| compound | case | method | remark | energy of the final state relative to the neutral site alone and H2S in the gas [eV] |
|---|---|---|---|---|
| regular Si-Si bond near the SiO2/Si0.75Ge0.25(001) interface with Si0.75Ge0.25 strained to Si | 1.6 Å into the Si0.75Ge0.25 from interface 1, total charge 0, reaction: Si-Si + H2S → Si-SH + H-Si | HSE06 | one path at one site in one model; an end point may not be fully relaxed; the products have a lower arrangement; not checked against measurements | 2.08 |